Simulation summary

Task: estimate the r²SCAN result for La2CoGaO6 (space group No. 148).
Answer: magnetic moment per atom 0.00 Bohr magnetons per atom

Task: estimate the r²SCAN result for GdThAs2 (space group No. 166) (remark: the magnetic order is undecided).
Answer: magnetic moment per atom 0.00 Bohr magnetons per atom